Computed values

1. Zn2HgSTe2 in Imm2: r2SCAN lowest optical phonon frequency at Γ (imaginary shown as negative) 26.38 cm-1
2. Ti2MoRu in Fm-3m: r2SCAN bulk modulus K 205 GPa
3. HgZn2SSe2 in P3m1: MS-B86bl formation energy from the elements -0.46 eV atom⁻¹
4. gamma-Si3N4, uniaxially strained by +1.5% along [111]: r2SCAN a-axis length 7.764 Å, ρ_calc 3.983 g/cm^3, ⟨d_NN⟩ 1.810 Å, shortest center-to-vertex distance in the N coordination polyhedron 1.776 Å, maximum first-shell bond length around nitrogen 1.886 Å, average Poisson strain -0.128 % [experiment: unstrained Si3N4 (γ (cubic spinel), Fd-3m): density = 4.012 g/cm³ (polycrystal); unstrained Si3N4 (γ, Fd-3m): a = 7.8 Å (powder, X-ray diffraction)]
5. ordered Ba0.375Sr0.625Sn2 in Pm: r2SCAN Voigt–Reuss–Hill shear modulus 12.67 GPa, Young's modulus (Voigt–Reuss–Hill average) 31.98 GPa, highest Γ-point phonon frequency of the simulation cell 193.9 cm-1, BaSn2–SrSn2 mixing energy (Pnma endmembers as reference) 23.89 meV/atom, ν_H 0.262, longitudinal sound speed in the polycrystalline material 2.695 km/s
6. ordered In0.25Ga0.75P in P3m1: r2SCAN a-axis length 3.919 Å, cell length c 12.98 Å, ρ_calc 4.307 g/cm^3, ⟨d_NN⟩ 2.384 Å
7. CsNaCdTe2 in I-4m2: r²SCAN+D3(BJ) cell volume per atom 35.7 Å³/atom
8. MnCo2AuN in P4/mmm, cell parameters taken from MnCo2CuN: HSE06 near-Fermi-level density of states (DOS, window half-width ≈ 0.2 eV) 0.172 states/eV per atom, DOS spin polarization near E_F -35.08 %, highest spin magnetic moment among all atomic sites 3.578 μ_B